{"compound": "amorphous indium gallium zinc oxide (In:Ga:Zn = 1:3:6 in atomic ratio) with interstitial hydrogen", "system": "sample average", "method": "DD-PBE0 + transition-state theory with r²SCAN prefactors", "remark": "a learned potential made the glass; the activation energy is too high, to judge by measurements", "log10 of the defect diffusion coefficient in cm²/s at 100 °C, with the Fermi level at the CBM and trapping at charge -1": -20.9, "log10 of the defect diffusion coefficient in cm²/s at 200 °C, with the Fermi level at the CBM and trapping at charge -1": -16.7, "log10 of the defect diffusion coefficient in cm²/s at 300 °C, with the Fermi level at the CBM and trapping at charge -1": -14.0, "log10 of the defect diffusion coefficient in cm²/s at 400 °C, with the Fermi level at the CBM and trapping at charge -1": -12.1}
{"compound": "an O vacancy in amorphous Ga-Zn oxide (Ga:Zn = 1:1)", "system": "mean over samples", "method": "HISS + transition-state theory with r²SCAN prefactors", "remark": "a learned potential made the glass; not checked against measurements", "log10 of the defect diffusivity in cm²/s, charge +2, 100 °C": -27.7, "log10 of the defect diffusivity in cm²/s, charge +2, 200 °C": -22.0, "log10 of the defect diffusivity in cm²/s, charge +2, 300 °C": -18.3, "log10 of the defect diffusivity in cm²/s, charge +2, 400 °C": -15.8}
{"compound": "interstitial H in amorphous InGaZnO4 of low density (5.24 g/cm³)", "system": "168-atom sample no. 4", "method": "r²SCAN + transition-state theory", "remark": "a learned potential made the glass; the activation energy is too high, to judge by measurements", "log10 of the defect diffusion coefficient in cm²/s at 100 °C, with the Fermi level at the CBM and trapping at charge -1": -18.2, "log10 of the defect diffusion coefficient in cm²/s at 200 °C, with the Fermi level at the CBM and trapping at charge -1": -14.9, "log10 of the defect diffusion coefficient in cm²/s at 300 °C, with the Fermi level at the CBM and trapping at charge -1": -12.7, "log10 of the defect diffusion coefficient in cm²/s at 400 °C, with the Fermi level at the CBM and trapping at charge -1": -11.2}
{"compound": "H interstitial in amorphous Ga-Zn-O (Ga:Zn = 5:1)", "system": "sample average", "method": "HSE06 + transition-state theory with r²SCAN prefactors", "remark": "a learned potential made the glass; the activation energy is too high, to judge by measurements", "log10 of the defect diffusion coefficient in cm²/s at 100 °C, with the Fermi level at the CBM and trapping at charge -1": -19.5, "log10 of the defect diffusion coefficient in cm²/s at 200 °C, with the Fermi level at the CBM and trapping at charge -1": -15.6, "log10 of the defect diffusion coefficient in cm²/s at 300 °C, with the Fermi level at the CBM and trapping at charge -1": -13.1, "log10 of the defect diffusion coefficient in cm²/s at 400 °C, with the Fermi level at the CBM and trapping at charge -1": -11.3}
{"compound": "amorphous indium gallium zinc oxide (In:Ga:Zn = 3:1:2 in atomic ratio) with interstitial hydrogen", "system": "model 1 (168 atoms/cell)", "method": "r²SCAN + transition-state theory", "remark": "a learned potential made the glass; the activation energy is too high, to judge by measurements", "log10 of the defect diffusivity in cm²/s, charge +1, 100 °C": -15.4, "log10 of the defect diffusivity in cm²/s, charge +1, 200 °C": -12.7, "log10 of the defect diffusivity in cm²/s, charge +1, 300 °C": -10.9, "log10 of the defect diffusivity in cm²/s, charge +1, 400 °C": -9.7}
{"compound": "H interstitial in amorphous In-Zn-O (In:Zn = 1:5)", "system": "model 4 (150 atoms/cell)", "method": "DD-PBE0 + transition-state theory with r²SCAN prefactors", "remark": "a learned potential made the glass; the activation energy is too high, to judge by measurements", "log10 of the defect diffusivity in cm²/s, charge +1, 100 °C": -16.3, "log10 of the defect diffusivity in cm²/s, charge +1, 200 °C": -13.5, "log10 of the defect diffusivity in cm²/s, charge +1, 300 °C": -11.7, "log10 of the defect diffusivity in cm²/s, charge +1, 400 °C": -10.4}
{"compound": "O vacancy in amorphous Ga–Zn–O with a cation ratio Ga:Zn of 2:1", "system": "sample average", "method": "HISS + transition-state theory with r²SCAN prefactors", "remark": "a learned potential made the glass; not checked against measurements", "log10 of the defect diffusivity in cm²/s, charge +2, 100 °C": -26.0, "log10 of the defect diffusivity in cm²/s, charge +2, 200 °C": -20.8, "log10 of the defect diffusivity in cm²/s, charge +2, 300 °C": -17.4, "log10 of the defect diffusivity in cm²/s, charge +2, 400 °C": -15.0}
{"compound": "O vacancy in amorphous In–Zn–O with a cation ratio In:Zn of 1:3", "system": "model 1 (153 atoms/cell)", "method": "DD-PBE0 + transition-state theory with r²SCAN prefactors", "remark": "a learned potential made the glass; not checked against measurements", "log10 of the defect diffusion coefficient in cm²/s at 100 °C, with the Fermi level at the CBM and trapping at charge 0": -15.1, "log10 of the defect diffusion coefficient in cm²/s at 200 °C, with the Fermi level at the CBM and trapping at charge 0": -11.8, "log10 of the defect diffusion coefficient in cm²/s at 300 °C, with the Fermi level at the CBM and trapping at charge 0": -9.8, "log10 of the defect diffusion coefficient in cm²/s at 400 °C, with the Fermi level at the CBM and trapping at charge 0": -8.5}
{"compound": "O vacancy in amorphous In–Zn–O with a cation ratio In:Zn of 2:1", "system": "model 5 (168 atoms/cell)", "method": "r²SCAN + transition-state theory", "remark": "a learned potential made the glass; not checked against measurements; corrected for the glass's own relaxation", "log10 of the defect diffusivity in cm²/s, charge +2, 100 °C": -13.4, "log10 of the defect diffusivity in cm²/s, charge +2, 200 °C": -10.7, "log10 of the defect diffusivity in cm²/s, charge +2, 300 °C": -9.0, "log10 of the defect diffusivity in cm²/s, charge +2, 400 °C": -7.9}
{"compound": "interstitial H in amorphous Ga-Zn oxide (Ga:Zn = 1:2)", "system": "156-atom sample no. 4", "method": "r²SCAN + transition-state theory", "remark": "a learned potential made the glass; the activation energy is too high, to judge by measurements", "log10 of the defect diffusivity in cm²/s, charge +1, 100 °C": -18.2, "log10 of the defect diffusivity in cm²/s, charge +1, 200 °C": -14.6, "log10 of the defect diffusivity in cm²/s, charge +1, 300 °C": -12.3, "log10 of the defect diffusivity in cm²/s, charge +1, 400 °C": -10.6}
{"compound": "O vacancy in amorphous In–Ga–O with a cation ratio In:Ga of 1:1", "system": "model 5 (180 atoms/cell)", "method": "HSE06 + transition-state theory with r²SCAN prefactors", "remark": "a learned potential made the glass; not checked against measurements", "log10 of the defect diffusivity in cm²/s, charge +2, 100 °C": -14.5, "log10 of the defect diffusivity in cm²/s, charge +2, 200 °C": -11.9, "log10 of the defect diffusivity in cm²/s, charge +2, 300 °C": -10.1, "log10 of the defect diffusivity in cm²/s, charge +2, 400 °C": -8.9}
{"compound": "an O vacancy in amorphous In-Ga-Zn oxide (In:Ga:Zn = 1:3:2)", "system": "168-atom sample no. 1", "method": "HSE06 (relaxed in HSE06) + transition-state theory with r²SCAN prefactors", "remark": "a learned potential made the glass; not checked against measurements; corrected for the glass's own relaxation", "log10 of the defect diffusivity in cm²/s, charge +2, 100 °C": -23.8, "log10 of the defect diffusivity in cm²/s, charge +2, 200 °C": -19.1, "log10 of the defect diffusivity in cm²/s, charge +2, 300 °C": -16.0, "log10 of the defect diffusivity in cm²/s, charge +2, 400 °C": -13.9}
{"compound": "H interstitial in amorphous Ga-Zn-O (Ga:Zn = 1:5)", "system": "model 7 (150 atoms/cell)", "method": "DD-PBE0 + transition-state theory with r²SCAN prefactors", "remark": "a learned potential made the glass; the activation energy is too high, to judge by measurements", "log10 of the defect diffusivity in cm²/s, charge +1, 100 °C": -19.5, "log10 of the defect diffusivity in cm²/s, charge +1, 200 °C": -15.7, "log10 of the defect diffusivity in cm²/s, charge +1, 300 °C": -13.1, "log10 of the defect diffusivity in cm²/s, charge +1, 400 °C": -11.3}
{"compound": "H interstitial in amorphous In-Zn-O (In:Zn = 1:2)", "system": "model 4 (156 atoms/cell)", "method": "HISS + transition-state theory with r²SCAN prefactors", "remark": "a learned potential made the glass; the activation energy is too high, to judge by measurements", "log10 of the defect diffusivity in cm²/s, charge +1, 100 °C": -17.5, "log10 of the defect diffusivity in cm²/s, charge +1, 200 °C": -14.0, "log10 of the defect diffusivity in cm²/s, charge +1, 300 °C": -11.7, "log10 of the defect diffusivity in cm²/s, charge +1, 400 °C": -10.1}
{"compound": "H_i in a-Ga2O3", "system": "model 8 (180 atoms/cell)", "method": "DD-PBE0 + transition-state theory with r²SCAN prefactors", "remark": "a learned potential made the glass; the activation energy is too high, to judge by measurements", "log10 of the defect diffusion coefficient in cm²/s at 100 °C, with the Fermi level at the CBM and trapping at charge -1": -31.6, "log10 of the defect diffusion coefficient in cm²/s at 200 °C, with the Fermi level at the CBM and trapping at charge -1": -25.3, "log10 of the defect diffusion coefficient in cm²/s at 300 °C, with the Fermi level at the CBM and trapping at charge -1": -21.1, "log10 of the defect diffusion coefficient in cm²/s at 400 °C, with the Fermi level at the CBM and trapping at charge -1": -18.2}
{"compound": "O vacancy in amorphous In–Ga–O with a cation ratio In:Ga of 1:2", "system": "sample average", "method": "DD-PBE0 + transition-state theory with r²SCAN prefactors", "remark": "a learned potential made the glass; not checked against measurements", "log10 of the defect diffusivity in cm²/s, charge +2, 100 °C": -21.6, "log10 of the defect diffusivity in cm²/s, charge +2, 200 °C": -17.2, "log10 of the defect diffusivity in cm²/s, charge +2, 300 °C": -14.3, "log10 of the defect diffusivity in cm²/s, charge +2, 400 °C": -12.4}
{"compound": "O-site vacancy in amorphous quaternary In–Ga–Zn–O, In:Ga:Zn = 2:1:1", "system": "model 7 (171 atoms/cell)", "method": "DD-PBE0 + transition-state theory with r²SCAN prefactors", "remark": "a learned potential made the glass; not checked against measurements; corrected for the glass's own relaxation", "log10 of the defect diffusivity in cm²/s, charge +2, 100 °C": -18.7, "log10 of the defect diffusivity in cm²/s, charge +2, 200 °C": -15.0, "log10 of the defect diffusivity in cm²/s, charge +2, 300 °C": -12.7, "log10 of the defect diffusivity in cm²/s, charge +2, 400 °C": -11.0}
{"compound": "amorphous indium gallium zinc oxide (In:Ga:Zn = 1:4:1 in atomic ratio) with interstitial hydrogen", "system": "model 2 (174 atoms/cell)", "method": "HISS + transition-state theory with r²SCAN prefactors", "remark": "a learned potential made the glass; the activation energy is too high, to judge by measurements", "log10 of the defect diffusivity in cm²/s, charge +1, 100 °C": -22.3, "log10 of the defect diffusivity in cm²/s, charge +1, 200 °C": -18.0, "log10 of the defect diffusivity in cm²/s, charge +1, 300 °C": -15.2, "log10 of the defect diffusivity in cm²/s, charge +1, 400 °C": -13.2}